Simulation summary

When the gas-phase protolysis Ru(C2H5)Cp(CO)2 + H2O2 → Ru(OOH)Cp(CO)2 + C2H6 is calculated with PBE0-D3(BJ)//ωB97X-D3(BJ) (remark: the same calculation in ωB97M-V missed its lab check on activation energies), the H(TS) − H(separated reactants) at 298 K on the singlet (S = 0) surface is 186.1 kJ/mol.

When rutile TiO2 with 1 Hf for Ti in 8 formula units ((110) film at +2% biaxial strain, space group Cm) is calculated with DFT-PBEsol (remark: not checked against measurements; for one orientation of the dopants), the frequency of the lowest optical mode at Γ in the 24-atom cell without LO-TO splitting is 53 cm-1 and the highest optical phonon frequency at q = 0 (24-atom cell, no non-analytical correction) is 796 cm-1.

We ran scalar-relativistic CCSD(T) on the technetium–mercury neutral-atom pair in isolation (state: lowest found, energy reference: free atoms) (remark: not checked against measurements) and found that its pair potential V(r) at r = 2.6 Å is 0.360 eV.

We ran r2SCAN+rVV10 on SiH4 on amorphous SiO2 bearing 2.1 nm⁻² –OSi(CH3)3 and 2.1 nm⁻² OH (adsorbed without dissociation, 0.69/nm²) (remark: distant slab atoms move, so it may depend on the cell's size; one small patch, and a learned potential made the glass; the surface is metastable, as it has a lower form) and found that its shortest non-bonded adsorbate Si to surface O distance is 3.01 Å and its largest Si-H bond length change, adsorbed minus free molecule is 0.005 Å.

When an O atom (bonded to 1 In and 3 Zn at 1.92 to 2.20 Å) (the lower in coupling of 2 such) in In-Zn-O in the amorphous phase (In:Zn at. ratio 1:3) (pristine structure from quench run 3) is calculated with LAK on r2SCAN geometries (remark: such values missed their lab check; a learned potential made the glass), the oxygen-17 quadrupolar coupling C_Q is 1.89 MHz.

We ran DFT (LDA) on an α-In2Se3-type monolayer of In2S3 (at -2% biaxial strain, uniform polarization reversal at fixed lattice) (remark: not checked against measurements; rough) and found that its barrier out of a deeper well on the path is 120 meV per 5-atom cell.

When the bond-breaking step that turns adsorbed SiCl3I into adsorbed SiCl3 plus iodine adatom on Ni/Si-terminated NiSi(111) is calculated with harmonic transition-state theory on optB88-vdW//rev-vdW-DF2 (remark: the same calculation in rev-vdW-DF2 missed its lab check on barriers), the log10 of the forward rate constant in s⁻¹ at 200 °C is 7.8, the log10 of the forward rate constant in s⁻¹ at 300 °C is 8.6, the log10 of the forward rate constant in s⁻¹ at 400 °C is 9.2, the log10 of the backward rate constant in site⁻¹ s⁻¹ at 300 °C and unit coverages is -5.8 and the common logarithm of the reaction probability per molecule striking the surface from the gas at 300 °C is -2.6.

We ran harmonic transition-state theory on r2SCAN+rVV10//rev-vdW-DF2 on the reaction Cu(acac)2* → Cu(CH3C(O)CHC(CH2)O)(acac)* + H* on Al-terminated θ-CuAl2(001) precovered with 1.6 acac per nm² (1.83 nm² cell, acac: acetylacetonate) (remark: the same calculation in rev-vdW-DF2 missed its lab check on clean surfaces' barriers; the surface itself rearranges; the layer rearranges into a higher form than its reference, and a lower one may exist; it may split as it lands; may be too fast, as any rise to the separated fragments isn't counted) and found that its log10 of the forward rate constant in s⁻¹ at 200 °C is 1.5, its log10 of the forward rate constant in s⁻¹ at 300 °C is 3.4 and its log10 of the forward rate constant in s⁻¹ at 400 °C is 4.7.